{"formula": "Hf4ZrSe10", "case": "sheet, +1.5% biaxial strain in its plane", "xc": "DFT-PBEsol", "harmonic mean of the directional hole effective masses [m0]": 0.171, "elastic strain energy [meV/atom]": 4.555, "mean in-plane 2D stress (positive = tensile) [N/m]": 1.189}
{"formula": "LiInO2 (lithium indium oxide)", "sg": "R-3m", "xc": "DFT (LDA)", "remark": "doubtful", "harmonic mean of the directional hole effective masses [m0]": 1.685}
{"formula": "Os2Sb2TeS", "sg": "P-1", "case": "uniaxial [010] strain of -3.6%", "xc": "DFT-PBEsol", "harmonic mean of the directional hole effective masses [m0]": 0.647, "elastic strain energy [meV/atom]": 17.97, "uniaxial stress (+ tensile, − compressive) [GPa]": -7.888}
{"formula": "β-CuCNS", "sg": "R3m", "case": "uniaxial [11-20] strain of +0.8%", "xc": "DFT-PBEsol", "harmonic mean of the directional hole effective masses [m0]": 0.643, "elastic strain energy [meV/atom]": 0.095, "uniaxial stress (+ tensile, − compressive) [GPa]": 0.307}
{"formula": "CsCN (cesium cyanide)", "sg": "Pmmn", "xc": "DFT (LDA)", "harmonic mean of the directional hole effective masses [m0]": 1.715}
{"formula": "SiH3F (fluorosilane)", "sg": "P2_1/c", "xc": "TASK", "harmonic mean of the directional hole effective masses [m0]": 2.900}
{"formula": "BaBi2HfO6", "sg": "R3", "xc": "mBJ", "remark": "doubtful", "harmonic mean of the directional hole effective masses [m0]": 2.132}
{"formula": "KInAs", "sg": "C2/m", "xc": "DFT-r2SCAN", "harmonic mean of the directional hole effective masses [m0]": 0.732, "G_Hill [GPa]": 11.50, "modulus of elasticity (Hill average) [GPa]": 30.25, "VRH Poisson's ratio": 0.315, "vL (polycrystal) [km s⁻¹]": 3.240}
{"formula": "C32H34N2O2S2", "sg": "P-1", "case": "at 1.5 GPa", "xc": "mTASK", "remark": "doubtful", "harmonic mean of the directional hole effective masses [m0]": 6.823}
{"formula": "CuAgSbO3", "sg": "Pc", "case": "P = 5 GPa", "xc": "DFT-r2SCAN", "harmonic mean of the directional hole effective masses [m0]": 2.556}
{"formula": "YbOCl (ytterbium oxychloride)", "sg": "R-3m", "case": "uniaxial [11-20] strain of -3%", "xc": "r2SCAN+D3(BJ)", "remark": "4f levels left out", "harmonic mean of the directional hole effective masses [m0]": 1.782, "elastic strain energy [meV/atom]": 7.060, "uniaxial stress (+ tensile, − compressive) [GPa]": -4.126}
{"formula": "SrNiSO6", "sg": "P312", "xc": "DFT-r2SCAN", "harmonic mean of the directional hole effective masses [m0]": 2.553, "G_Hill [GPa]": 66.80, "modulus of elasticity (Hill average) [GPa]": 171.4, "C11 [GPa]": 284.9, "C12 [GPa]": 104.9}
{"formula": "KBaHgBi", "sg": "F-43m", "xc": "optB88-vdW", "harmonic mean of the directional hole effective masses [m0]": 0.444}
{"formula": "ScHSSe", "sg": "Cmc2_1", "xc": "r2SCAN+D3(BJ)", "harmonic mean of the directional hole effective masses [m0]": 0.511}
{"formula": "Cd4SSe3", "sg": "Pmm2", "xc": "DFT-PBEsol", "harmonic mean of the directional hole effective masses [m0]": 0.182}
{"formula": "Ge5Si2", "sg": "R3m", "xc": "DFT-PBEsol", "harmonic mean of the directional hole effective masses [m0]": 0.075}
{"formula": "Mg2HgZnSeTe3", "sg": "Amm2", "xc": "GLLB-SC", "harmonic mean of the directional hole effective masses [m0]": 0.257}
{"formula": "Al2PSb", "sg": "I-42d", "xc": "GLLB-SC", "harmonic mean of the directional hole effective masses [m0]": 0.383}
{"formula": "ZnTa2O6 (zinc tantalate)", "sg": "C2", "case": "+2.4% biaxial strain in (001), no Poisson relaxation", "xc": "DFT-PBEsol", "harmonic mean of the directional hole effective masses [m0]": 1.979, "elastic strain energy [meV/atom]": 12.86, "average in-plane stress (tensile positive) [GPa]": 7.114}
{"formula": "SiO2", "sg": "P6222", "case": "-0.8% uniaxial strain along [0001]", "xc": "DFT (LDA)", "remark": "doubtful", "harmonic mean of the directional hole effective masses [m0]": 2.361}
{"formula": "KLaHfTiO6", "sg": "F-43m", "xc": "DFT-HSE06", "remark": "doubtful", "harmonic mean of the directional hole effective masses [m0]": 1.160}
{"formula": "SrBi2SnO6", "sg": "R3", "xc": "EV93", "remark": "doubtful", "harmonic mean of the directional hole effective masses [m0]": 7.400}
{"formula": "K2TaNbO6", "sg": "Cm", "case": "uniaxial [001] strain of -1%", "xc": "TASK", "remark": "doubtful", "harmonic mean of the directional hole effective masses [m0]": 1.575}
{"formula": "KLuTe2", "sg": "R-3m", "xc": "DFT-PBEsol", "harmonic mean of the directional hole effective masses [m0]": 0.283}
{"formula": "Al2Se3S2", "sg": "Cm", "case": "uniaxial [010] strain of +2%", "xc": "r2SCAN+D3(BJ)", "harmonic mean of the directional hole effective masses [m0]": 3.405}
{"formula": "skippenite (Bi2Se2Te)", "sg": "R-3m", "case": "uniaxial [0001] strain of +2.4%", "xc": "rVV10", "harmonic mean of the directional hole effective masses [m0]": 0.213, "elastic strain energy [meV/atom]": 1.738, "uniaxial stress (+ tensile, − compressive) [GPa]": 0.717}
{"formula": "As2SnTeSe4", "sg": "P1", "xc": "OFR2", "remark": "doubtful", "harmonic mean of the directional hole effective masses [m0]": 0.543}
{"formula": "Zr3SiO8", "sg": "I-42m", "xc": "AM05", "harmonic mean of the directional hole effective masses [m0]": 2.073}
{"formula": "Mg2HgZn2Se5", "sg": "I-4m2", "xc": "DFT-r2SCAN", "harmonic mean of the directional hole effective masses [m0]": 0.419}
{"formula": "C9H9ClO3", "sg": "P21", "case": "at 1 GPa", "xc": "rVV10", "harmonic mean of the directional hole effective masses [m0]": 2.215}
{"formula": "Mg3Sc2O6", "sg": "R3m", "case": "on the lattice of Mg3Ga2O6", "xc": "optPBE-vdW", "harmonic mean of the directional hole effective masses [m0]": 1.322}
{"formula": "ZnCN2", "sg": "R-3m", "xc": "DFT (LDA)", "remark": "doubtful", "harmonic mean of the directional hole effective masses [m0]": 0.874}